DFT results

| Crystal | Space group | System | Method | Remark | Result |
|---|---|---|---|---|---|
| polar orthorhombic (Pca2_1) Hf0.5Zr0.5O2, Nb on 12.5% of cation sites, compensating cation vacancies on 3.12% of cation sites | - | zero pressure, one Zr14Hf13Nb4O64 SQS | r²SCAN+rVV10 | - | mean static relative permittivity at constant strain 25.4; κ along the long axis a (static, fixed strain) 22.0; ε22(0), electronic plus ionic, at fixed strain 25.8; κ along the polar axis c (static, fixed strain) 28.2 |
| H-transfer step from adsorbed CH3O to the Mo(110) surface, CH3O* → HCHO* + H* | - | - | rev-vdW-DF2 | not checked against measurements | ΔE of reaction with adsorbates at infinite separation -0.23 eV |
| a free-standing (010) film of 6 cation layers cut from polar orthorhombic (Pca21) HfO2 | - | polar axis c, with 1 H2O taken up on each face per 26 Å² cell | r²SCAN+rVV10 | not checked against measurements | average bond distance in metal layer 1 counting inward from the surface (mean of top and bottom) 2.097 Å; average bond distance in metal layer 2 counting inward from the surface (mean of top and bottom) 2.131 Å; average bond distance in metal layer 3 counting inward from the surface (mean of top and bottom) 2.134 Å |
| Pb | Fm-3m | (111) CTB | LDA on r²SCAN geometries | not checked against measurements | planar fault energy 22.3 mJ/m² |
| monoclinic (P21/c) Hf0.5Zr0.5O2 with Lu on 6.25% of the cation sites and Ta on 6.25% of the cation sites | - | stress-free, one quasi-random Hf14Zr14Lu2Ta2O64 cell | r²SCAN+rVV10 | - | β 99.2 °; cell volume normalised by the number of cation sites 34.65 Å3 |
| RuAl (CsCl structure) Σ3 (112)[1-10] STGB containing Mg substituted for Al | - | 1.15 solute atoms/nm² | RPBE | not checked against measurements | segregation energy from the same sort of site in bulk RuAl (negative if bound) at the most stable site -0.30 eV |
| TiRh3 intermetallic | Pm-3m | - | HSE06 | not checked against measurements | ρλ at constant λ 7.84 ×10⁻¹⁶ Ω m² |
| CuAu-I ordered InGaAs2 | - | Tc on Ga's site, net spin 1 μB at charge +1 and 0 μB at charge 0 | HSE06 | such values missed their lab check | reorganisation energy λ for q = +1, starting at the q = 0 equilibrium geometry 0.07 eV; Huang–Rhys factor S for relaxation in charge state +1 from the geometry of charge state 0 3.6; ħω_eff, charge state q = +1, along the +1/0 configuration coordinate 18 meV; reorganisation energy λ for q = 0, starting at the q = +1 equilibrium geometry 0.08 eV; Huang–Rhys factor S for relaxation in charge state 0 from the geometry of charge state +1 3.6; ħω_eff, charge state q = 0, along the +1/0 configuration coordinate 19 meV |
| tausonite (SrTiO3) | - | substitutional Si impurity at the Ti site (Si_Ti) | DD-RSH-CAM | - | nearest-neighbour distance dNN of Si (neighbour: O), charge +2 1.67 Å; Si displacement from the ideal lattice site, charge state +2 0.30 Å; nearest-neighbour distance dNN of Si (neighbour: O), charge 0 1.84 Å; Si displacement from the ideal lattice site, charge state 0 0.00 Å |
| α-cristobalite SiO2(101) slab with a surface Cl density of 4.9 atoms/nm² | - | O atom (bonded to Si and Cl of the surface) of reacted atomic O (turned into ClO (with Cl from the slab, on Si)), θ = 0.61 nm⁻² | r²SCAN ΔSCF on r²SCAN+rVV10 geometries | its lab check passed, but had no case like this; other products may be lower; less sure, as electrons probably drifted into a level that the hole pulls down | O 1s binding energy (referenced to the vacuum level of the adsorbate-free surface, calibrated to one measured line) 539.34 eV; O 1s core-level shift with respect to the substrate line 0.89 eV; final-state term of ΔEB(O 1s) relative to the substrate peak -0.18 eV |
| diamond cubic Si | Fd-3m | Ge on Si's site next to interstitial H, charge 0, spin 1/2, about C3v symmetry, nucleus: Si with 4 Si at 2.34 to 2.36 Å, 8.15 Å from the atom with the most spin, mean of 3 alike | PBEsol on HSE06 geometries | this charge is never the stable one; probably depends on the cell's size | integrated spin magnetization in the atom's Voronoi volume 0.010 electrons |
| gas-phase dissociation GeH2Ph → GeH2 + Ph | - | - | CCSD(T)//ωB97X-D3(BJ) | not checked against measurements | dissociation energy at 0 K 2.68 eV |
| InP (indium phosphide) | F-43m | Bi_P at the (111) CTB, rotational twin, charge state 0 | r²SCAN (VASP) | - | bismuth Bader net charge at the nearest site to the fault plane -0.5 e; closest bismuth–indium contact at the position nearest the plane of the fault 2.807 Å; Bi off-site displacement (site nearest the fault plane) 0.01 Å; Bader charge of Bi far from the fault -0.5 e; minimum Bi–In distance far from the fault plane 2.807 Å; Bi off-site displacement (far from the fault plane) 0.01 Å |
| I⁻ + BiI2⁺ ion-pair channel of gas-phase BiI3 under electron impact | - | - | CCSD(T)//ωB97X-D3(BJ) | not checked against measurements | thermochemical threshold Eth(0 K) 6.56 eV |
| α-Al2O3 | - | complex of a substitutional Cl impurity at the O site and an O interstitial (Cl_O–O_i), q = -1 | r2SCAN | such values missed their lab check | ΔEB(O 1s) w.r.t. perfect bulk (initial-state approx., 1 atom, 0.2 Å from defect center) -1.51 eV; ΔEB(O 1s) w.r.t. perfect bulk (initial-state approx., 1 atom, 2.0 Å from defect center) -0.61 eV; ΔEB(O 1s) w.r.t. perfect bulk (initial-state approx., 1 atom, 2.3 Å from defect center) -1.10 eV; ΔEB(O 1s) w.r.t. perfect bulk (initial-state approx., 1 atom, 2.4 Å from defect center) -1.83 eV; ΔEB(O 1s) w.r.t. perfect bulk (initial-state approx., 1 atom, 3.9 Å from defect center) -1.18 eV; ΔEB(O 1s) w.r.t. perfect bulk (initial-state approx., 1 atom, 4.2 Å from defect center) -0.92 eV |
| Sc/P co-substituted Pca2₁ HfO2 (Sc on 9.38% of cation sites, P on 9.38% of cation sites) | - | σ = 0, Hf26Sc3P3O64 SQS (one configuration), monodomain, direction 1 = longest axis, direction 3 = +P defined from the fluorite structure | r²SCAN+rVV10 | - | unrelaxed-ion elastic constant C33 431 GPa |
| β-Ga2O3 | C2/m | complex of a substitutional C impurity at the O site and a substitutional C impurity at the O site (C_O–C_O), charge -1, spin 1/2, on the O site with 3 Ga at a mean 1.87 Å and the O site with 3 Ga at a mean 1.87 Å, about C2h symmetry, nucleus: O with 4 Ga at 1.86 to 2.25 Å, 2.8 Å from the atom with the most spin, mean of 4 alike | HSE06 | - | smallest-magnitude principal value of the ¹⁷O hyperfine tensor -0.97 MHz; intermediate-magnitude principal value of the ¹⁷O hyperfine tensor 2.82 MHz; ¹⁷O principal hyperfine coupling constant (largest in magnitude) 3.18 MHz; core-polarisation term of the isotropic ¹⁷O HFCC 0.86 MHz |
| interstitial-site O at the 22° asymmetric boundary joining (10 -9 -1 7) and (5 -11 6 7) grain surfaces in Ru (hcp) | - | MLFF-screened site, rank 26 out of 136 counting from the most stable, areal solute concentration 0.84 atoms/nm² | RPBE | not checked against measurements; the solute changed the boundary's structure | segregation energy E_seg, referenced to the lowest-energy site in bulk Ru (negative means segregation is favorable) -1.91 eV |
| transition state of the gas-phase abstraction Pt(MeCp)(CH3)3 + NH2 → Pt(cyclo[C(CH2)CHCHCHCH])(CH3)3 + NH3 | - | via the spin-doublet route | ωB97X-D3(BJ) | - | magnitude of the imaginary wavenumber 1784 1/cm; Hirshfeld group charge Q of the atoms originating from the first reactant 0.06 e; spin density summed over the first reactant's atoms 0.44 |
| CH3NHCH2CH2 on Ni/Si-terminated NiSi(111) | - | - | optB88-vdW//rev-vdW-DF2 | the same calculation in rev-vdW-DF2 missed its lab check | E_f [CH4(g)/NH3(g)/H2(g) reference] 0.96 eV |
| interstitial H near the interface of amorphous Al2O3 on amorphous In3GaZn2O8 | - | 3.6 Å into the amorphous In3GaZn2O8 from interface 2, bonded to 1 O at charge +1, bonded to 1 In + 1 Zn at charge -1 | HSE06 | one site in one model | total spin magnetization in charge state +1 0.00 Bohr magnetons; shortest bond length of the H atom, to O, charge state +1 0.994 Å; atomic charge of H in the intrinsic atomic orbital basis, charge state +1 0.36 e |
| free pair of neutral aluminum and iodine atoms | - | ΔE = E_pair − ΣE_atom, lowest electronic state identified | scalar-relativistic LDA | not checked against measurements | interaction energy at a separation of 2 Å -2.134 eV; interaction energy at a separation of 2.2 Å -3.838 eV |
| monoclinic ZrO2 | P2_1/c | vacancy on the Zr sublattice (V_Zr), charge -3, spin 1/2, about C1 symmetry, nucleus: Zr with 7 O at 1.92 to 2.32 Å, 2.12 Å from the atom with the most spin | HSE06 | this charge is never the stable one | ⁹¹Zr quadrupole coupling constant CQ -32.4 MHz; η_EFG 0.28; integrated spin magnetization in the atom's Voronoi volume -0.013 electrons; s-orbital spin population in the atom's PAW sphere -0.002 electrons; Nd↑ − Nd↓ in the atom's PAW sphere -0.010 electrons |
| CH3C(O)OOH + SiHF(OH)2 reaction yielding CH3COOH + SiF(OH)3 in water | - | purely implicit solvation in pure water, undissociated molecules at 1 M | r²SCAN-D4/SMD//B3LYP-D4 | checked against only a few measurements | reaction free energy at 25 °C -437.4 kJ mol⁻¹ |